DFT results

Pb5Se5O (C2/m)
functional: MACE-MPA-0 (machine-learned potential)
volume: 28.9 Å³ per atom

LiMgSc8Ag2Zn4 (P2/m)
functional: PET-OMat-S (machine-learned potential)
energy of formation: -0.25 eV per atom

InGa2NAs2 (P3m1)
functional: PET-OMat-S (machine-learned potential)
volume: 21.4 Å³ per atom

ordered Hf0.5Zr0.5Mo2O8 (C2), P = 5 GPa
functional: PBEsol
hole mass (harmonic mean over directions): 1.832 m_e

FePt6Cu (I4/mmm)
functional: PBEsol
energy of formation: -0.15 eV per atom

intermetallic Nb2Co3Al (P4/mmm), +4.5% isotropic strain within the (110) plane
functional: MACE-MPA-0 (machine-learned potential)
energy relative to the unstrained cell: 41.69 meV/atom
mean in-plane stress, positive in tension: 9.595 GPa

MnFe3B4 (manganese iron boride) (Cm)
functional: HISS
net moment: 1.25 μB per atom

Ti4Pt7Ge6 (titanium platinum germanide) (Im-3m), P = 2.5 GPa
functional: PBEsol
density of states within about 0.4 eV of the Fermi level: 0.875 states/eV per atom
spin polarisation near the Fermi level: 23.07 %
largest spin moment on one atom: 0.580 μB

TiSSe, two-dimensional crystal, +1% in-plane uniaxial strain perpendicular to the shortest lattice vector
functional: GFN1-xTB (tight binding)
lowest optical phonon at the zone centre (negative if imaginary): 139.8 cm⁻¹

CdIrF6 (R-3)
functional: r2SCAN+D3(BJ)
energy of formation: -1.96 eV per atom

BaSrPCl (R3m)
functional: r2SCAN
volume: 32.8 Å³ per atom

intermetallic Np2Rh2Sn (P4/mbm), +3% uniaxial deformation along [001]
functional: PBEsol+SOC
calculated band gap: 0.00 eV

intermetallic V6MoFe (P4/mmm), +2.4% isotropic strain within the (001) plane
functional: vdW-DF-C09
density of states within about 0.2 eV of the Fermi level: 1.043 states/eV per atom

IrSi2 (C2/m)
functional: PBEsol
energy of formation: -0.56 eV per atom

BiSb3P4Se4 (P1)
functional: r2SCAN+D3(BJ)
remark: doubtful
hole mass (harmonic mean over directions): 0.644 m_e

intermetallic Y6Ir4AgAu (I4/mmm), with the lattice vectors of Y6Cu4AgAu
functional: HSEsol
density of states within about 0.4 eV of the Fermi level: 0.501 states/eV per atom

Ga7AlSe5S3 (P3m1), +4.5% shear strain between [1-100] and [11-20]
functional: HSE06+D3
mean distance to the nearest neighbour: 2.392 Å
shortest distance from Se to its first shell of neighbours: 2.411 Å
longest distance from Se to its first shell of neighbours: 2.452 Å

Ba6IrO (barium iridium oxide) (P-31m)
functional: PBEsol
elastic constant C33: 45.55 GPa
elastic constant C44: 2.90 GPa
Poisson's ratio (Hill average): 0.313
longitudinal speed of sound in a polycrystal: 2.021 km/s
transverse speed of sound in a polycrystal: 1.054 km/s
elastic Debye temperature: 99.11 K

Nb2NiAs (P21/m)
functional: HSE06
remark: without LO-TO splitting
top optical phonon: 323 cm⁻¹

Ga5N3As2 (C2)
functional: r2SCAN+D3(BJ)-ATM+SOC
hole mass (harmonic mean over directions): 0.239 m_e

Ca2AlTaO6 (calcium aluminum tantalum oxide) (Fm-3m)
functional: HSE06
calculated smallest direct gap: 5.192 eV
hole mass (harmonic mean over directions): 1.097 m_e
median energy of the optical transitions: 10.65 eV

InAl3BAs5 (R3m)
functional: PBEsol
bulk modulus: 73 GPa

intermetallic V4Mo (R-3m)
functional: LDA
calculated band gap: 0.00 eV

VCu3 (Pm-3m)
functional: HSE06
remark: doubtful; without LO-TO splitting
top optical phonon: 246 cm⁻¹

ordered Cr2Al0.5Ga0.5 (Cmmm)
functional: r2SCAN
remark: doubtful: the reference from which the result counts may be unsound
energy of formation: 0.08 eV per atom

ordered GaP0.4As0.2Sb0.4 (Imm2)
functional: r2SCAN
longitudinal speed of sound in a polycrystal: 5.037 km/s
transverse speed of sound in a polycrystal: 2.979 km/s
elastic Debye temperature: 340.6 K

intermetallic V8Ta (I4/mmm), +0.75% isotropic strain within the (001) plane
functional: MACE-MPA-0 (machine-learned potential)
volume: 14.0 Å³ per atom

C6H5IN2 (P-1), P = 4 GPa
functional: r2SCAN+D3(BJ)
mean electron mass: 1.24 electron masses

TaNi6Cd (P4/mmm)
functional: r2SCAN-L
density of states within about 0.2 eV of the Fermi level: 0.871 states/eV per atom

intermetallic V2FeIr9 (P4/mmm)
functional: r2SCAN
remark: not the ground state
density of states within about 0.4 eV of the Fermi level: 0.642 states/eV per atom
spin polarisation near the Fermi level: 12.28 %
shear modulus (Hill average): 209.4 GPa
Young's modulus (Hill average): 518.7 GPa
elastic constant C11: 538.7 GPa
elastic constant C12: 228.6 GPa

ordered Cd0.75Mg0.25Se0.625Te0.375 (P3m1)
functional: PET-OMAD-S (machine-learned potential)
elastic constant C44: 11.78 GPa
Poisson's ratio (Hill average): 0.362
longitudinal speed of sound in a polycrystal: 3.453 km/s
transverse speed of sound in a polycrystal: 1.604 km/s
elastic Debye temperature: 173.2 K

Li2CaGe (lithium calcium germanide) (Fm-3m)
functional: HSE06
Poisson's ratio (Hill average): 0.207
longitudinal speed of sound in a polycrystal: 5.217 km/s
transverse speed of sound in a polycrystal: 3.170 km/s
elastic Debye temperature: 397.8 K